Calculated properties

Mg3BN3 [P63/mmc], V substituting for Mg (3-fold site), 1 in 24
functional: r2SCAN
unit-cell parameter a: 3.522 angstrom
c lattice constant: 16.11 angstrom
average distance from the impurity site to the 3 nearest atoms: 1.989 angstrom
relative change in volume per atom: -0.091 %

chalcopyrite CuGaSe₂
functional: r2SCAN0
computed largest gap near E_F: 2.266 eV
computed energy separation between the highest filled and lowest empty states: 2.266 eV
experiment: band gap 1.68 eV (bulk)

ScSeS [C2/m]
functional: HSEsol
computed E_g^dir: 1.749 eV

Pt8In [I4/mmm], (001) surface, 5.9 Å film
functional: r2SCAN
average nearest-neighbor distance: 2.743 angstrom
slab thickness d between the centres of the outermost atoms: 4.490 angstrom
minimum atomic pair distance r_min: 2.719 angstrom